With VASP (PBEsol), we obtain for WS2:Nb (N_Nb = 10^20.4 cm⁻³, T_growth = 1000 °C, anion share = 0.85) (remark: an upper limit) a log10 of the compensating charge per cm³ of 12.